Simulation summary

PbSe (space group Cmcm) was studied in DFT (PBEsol) (remark: doubtful: it includes the strain energy of another functional's geometry), where its total energy with respect to the Pm-3m structure equals -168.2 meV/atom.

Within PET-OMat-S (machine-learned potential), A7 elemental antimony is found to have a total energy with respect to the Pm-3m structure of -56.71 meV/atom.

PbTiO3 (space group I4/mcm) was studied in MACE-MPA-0 (machine-learned potential), where its total energy with respect to the Pm-3m structure equals -0.73 meV/atom.

Within HSE06 hybrid DFT, lead hafnium oxide (space group P4mm) (remark: doubtful: it includes the strain energy of another functional's geometry) is found to have a total energy with respect to the Pm-3m structure of -32.92 meV/atom.

InO$_3$W (space group Pm-3m) (R3c symmetry prior to optimization) was studied in LDA (VWN) (remark: doubtful: it includes the strain energy of another functional's geometry), where its total energy with respect to the Pm-3m structure equals -1.78 meV/atom.

Within DFT (PBE), NbO$_3$Sr (space group Cmcm) (remark: doubtful: it includes the strain energy of another functional's geometry) is found to have a total energy with respect to the Pm-3m structure of 145.9 meV/atom.

strontium tin oxide (space group P4/mbm) was studied in PET-MAD-S 1.6 (machine-learned potential), where its total energy with respect to the Pm-3m structure equals -20.75 meV/atom.

Within MACE-MPA-0 (machine-learned potential), cubic BaSnO3 (space group Pm-3m) (started as R3m) is found to have a total energy with respect to the Pm-3m structure of 0.00 meV/atom.

sodium metaniobate (space group R3c) was studied in MACE-MPA-0 (machine-learned potential), where its total energy with respect to the Pm-3m structure equals -30.69 meV/atom.

barium lead oxide (space group Imma) (starting from the Imma phase) was studied in MACE-MPA-0 (machine-learned potential), where its total energy with respect to the Pm-3m structure equals -21.75 meV/atom.

Within LAK, bcc elemental silicon (space group Im-3m) (remark: doubtful: it includes the strain energy of another functional's geometry) is found to have a total energy with respect to the Pm-3m structure of 282.2 meV/atom.

elemental sulfur (space group P3$_1$21) was studied in PET-OMAD-S (machine-learned potential) (remark: doubtful: it includes the strain energy of another functional's geometry), where its total energy with respect to the Pm-3m structure equals -397.8 meV/atom.